Simulation summary

Compound, Space group, System, Theory, Remark, Result
ordered CoNiAs0.5P1.5, Pmm2, -, LDA, -, N(E) within ~0.4 eV of E_F 0.552 states/eV per atom; maximum zone-centre phonon frequency ω_max of the modelled cell 393.5 cm-1
InB3P2Sb2, Pm, "Se substituting for Sb (3-fold site), 12.5% Se", PBE, -, N(E) within ~0.4 eV of E_F 0.251 states/eV per atom
Ba3Sr3GaBiO2, P-4m2, "neutral Ba vacancy (14-fold site), 30-atom cell", PBE, -, N(E) within ~0.4 eV of E_F 0.327 states/eV per atom
NbWSe3Te, P3m1, "neutral missing niobium atom (VNb), 24-atom cell", rev-vdW-DF2, -, N(E) within ~0.4 eV of E_F 0.361 states/eV per atom
L21 AlAu2Mn, -, "neutral missing gold atom (VAu), 32-atom cell", PBEsol, -, N(E) within ~0.4 eV of E_F 0.408 states/eV per atom; spin polarisation of the electronic states near the Fermi level -26.91 %; cell spin magnetic moment 31.48 μB; max. atomic spin moment m_s 3.992 μB
MoW2NbSe8, Pmm2, "neutral missing tungsten atom (VW) (site 2 of 2), 24-atom cell", rev-vdW-DF2, -, N(E) within ~0.4 eV of E_F 0.634 states/eV per atom
BaSrGe2O6, P4/mmm, "neutral Sr-on-Ba antisite, 40-atom cell", PBE, doubtful, N(E) within ~0.4 eV of E_F 0.036 states/eV per atom
NbVCN, P3m1, "niobium-site lead (Pb_Nb), 11.1% Pb", PBE, -, N(E) within ~0.4 eV of E_F 0.484 states/eV per atom
molybdenum mononitride (MoN), P6_3/mmc, "neutral missing molybdenum atom (VMo) (site 1 of 2), 32-atom cell", PBE, -, N(E) within ~0.4 eV of E_F 0.397 states/eV per atom
scandium monotelluride (ScTe), P6_3/mmc, "neutral missing tellurium atom (VTe) (site 2 of 2), 32-atom cell", PBEsol, -, N(E) within ~0.4 eV of E_F 0.696 states/eV per atom
NiCoFe, P3m1, -, r2SCAN, -, N(E) within ~0.4 eV of E_F 0.929 states/eV per atom; spin polarisation of the electronic states near the Fermi level -71.99 %; max. atomic spin moment m_s 2.754 μB
TaTi3Si4, Pmmm, "neutral Ti vacancy (site 3 of 3), 32-atom cell", PBE, -, N(E) within ~0.4 eV of E_F 0.597 states/eV per atom